Computed values

transition-state theory on ωB97M(2)//PBE0-D3(BJ) run on gas-phase reaction Co(acac)2 + H2 → CoH(acac) + Hacac, acac: acetylacetonato (remark: not checked against measurements; the saddle lies below the separated products; oxidative addition wasn't searched) finished: common logarithm of the pseudo-unimolecular rate constant in s⁻¹ at 200 °C with the co-reactant at 100 Pa = -9.6, common logarithm of the pseudo-unimolecular rate constant in s⁻¹ at 300 °C with the co-reactant at 100 Pa = -7.1, common logarithm of the pseudo-unimolecular rate constant in s⁻¹ at 400 °C with the co-reactant at 100 Pa = -5.3
transition-state theory on CCSD(T)//PBE0-D3(BJ) run on gas-phase reaction Mo(OMe)6 + NH3 → Mo(NH2)(OMe)5 + MeOH (remark: not checked against measurements; the barrier from the reactants' complex may be much higher) finished: common logarithm of the pseudo-unimolecular rate constant in s⁻¹ at 200 °C with the co-reactant at 100 Pa = -7.9, common logarithm of the pseudo-unimolecular rate constant in s⁻¹ at 300 °C with the co-reactant at 100 Pa = -6.2, common logarithm of the pseudo-unimolecular rate constant in s⁻¹ at 400 °C with the co-reactant at 100 Pa = -5.0